Simulation summary

PBEsol gives ordered GaP0.4As0.4Sb0.2 (space group No. 119) a transverse wave speed c_T in a polycrystalline solid of 2.937 km s⁻¹ and an elastic Debye temperature θ_D of 342.9 K.

r2SCAN predicts that PbLaZnNbO6 (space group No. 146) has a transverse wave speed c_T in a polycrystalline solid of 2.531 km s⁻¹ and an elastic Debye temperature θ_D of 358.2 K.

PET-OMAD-S (machine-learned potential) predicts that CuAuCdSiTe4 (space group I-4) has a transverse wave speed c_T in a polycrystalline solid of 1.607 km s⁻¹ and an elastic Debye temperature θ_D of 175.5 K.

PBEsol gives BaSr3S4 (space group Cmmm) a transverse wave speed c_T in a polycrystalline solid of 2.840 km s⁻¹ and an elastic Debye temperature θ_D of 309.3 K.

PET-OMat-S (machine-learned potential) gives Ba2SrTeS2 (space group No. 8) a transverse wave speed c_T in a polycrystalline solid of 2.201 km s⁻¹ and an elastic Debye temperature θ_D of 222.2 K.

r2SCAN predicts that Cs2AuInH6 (space group Cm) has a transverse wave speed c_T in a polycrystalline solid of 0.991 km s⁻¹ and an elastic Debye temperature θ_D of 117.7 K.

PBEsol gives NaTlCdSe2 (space group No. 12) a transverse wave speed c_T in a polycrystalline solid of 1.411 km s⁻¹ and an elastic Debye temperature θ_D of 155.4 K.

PBEsol gives Cd2Mg3S3Se2 (space group Imm2) a transverse wave speed c_T in a polycrystalline solid of 2.108 km s⁻¹ and an elastic Debye temperature θ_D of 242.7 K.

PBEsol gives ordered K2PtSe1.5S0.5 (space group No. 5) a transverse wave speed c_T in a polycrystalline solid of 1.797 km s⁻¹ and an elastic Debye temperature θ_D of 202.0 K.

SevenNet-l3i5 (machine-learned potential) predicts that ordered AuSn0.75Ge0.25As (space group No. 1) has a transverse wave speed c_T in a polycrystalline solid of 1.242 km s⁻¹ and an elastic Debye temperature θ_D of 140.9 K.

PET-OMat-S (machine-learned potential) predicts that FeRu3Cu2Al6 (space group No. 107) has a transverse wave speed c_T in a polycrystalline solid of 3.628 km s⁻¹ and an elastic Debye temperature θ_D of 507.9 K.

PET-OMat-S (machine-learned potential) predicts that ordered Ta0.5Nb0.5S (space group No. 162) has a transverse wave speed c_T in a polycrystalline solid of 3.379 km s⁻¹ and an elastic Debye temperature θ_D of 448.5 K.

HISS+SOC predicts that LaThN2I (space group No. 11) has a transverse wave speed c_T in a polycrystalline solid of 1.740 km s⁻¹ and an elastic Debye temperature θ_D of 196.1 K.

PET-OMat-S (machine-learned potential) predicts that Nb4VCrC2N4 (space group No. 8) has a transverse wave speed c_T in a polycrystalline solid of 5.002 km s⁻¹ and an elastic Debye temperature θ_D of 757.1 K.

PBEsol predicts that NbAl (space group No. 65) has a transverse wave speed c_T in a polycrystalline solid of 3.503 km s⁻¹ and an elastic Debye temperature θ_D of 458.2 K.

PBEsol gives HfPtGe (space group P63mc) a transverse wave speed c_T in a polycrystalline solid of 2.129 km s⁻¹ and an elastic Debye temperature θ_D of 274.4 K.

r2SCAN predicts that InSbS4 (space group No. 12) has a transverse wave speed c_T in a polycrystalline solid of 1.966 km s⁻¹ and an elastic Debye temperature θ_D of 224.2 K.

SevenNet-0 (machine-learned potential) predicts that Mg2ScTi3C2Sn2 (space group Fmmm) has a transverse wave speed c_T in a polycrystalline solid of 3.044 km s⁻¹ and an elastic Debye temperature θ_D of 400.6 K.

PET-OMat-S (machine-learned potential) predicts that LaGaTeSe (space group No. 26) has a transverse wave speed c_T in a polycrystalline solid of 2.230 km s⁻¹ and an elastic Debye temperature θ_D of 244.7 K.

PBEsol predicts that ordered Mg0.2Zn0.8Se0.8Te0.2 (space group No. 44) has a transverse wave speed c_T in a polycrystalline solid of 2.137 km s⁻¹ and an elastic Debye temperature θ_D of 246.5 K.

PBEsol gives InAl2As2Sb (space group No. 8) a transverse wave speed c_T in a polycrystalline solid of 2.569 km s⁻¹ and an elastic Debye temperature θ_D of 285.8 K.

PET-MAD-S 1.6 (machine-learned potential) gives ordered K0.5Rb1.5GeAs2 (space group No. 8) a transverse wave speed c_T in a polycrystalline solid of 1.651 km s⁻¹ and an elastic Debye temperature θ_D of 170.5 K.

PBEsol gives ordered Cd0.8Mg0.2Te (space group No. 44) a transverse wave speed c_T in a polycrystalline solid of 1.578 km s⁻¹ and an elastic Debye temperature θ_D of 163.0 K.

PET-OMat-S (machine-learned potential) predicts that Sc3CoNiZn (space group No. 139) has a transverse wave speed c_T in a polycrystalline solid of 2.729 km s⁻¹ and an elastic Debye temperature θ_D of 356.4 K.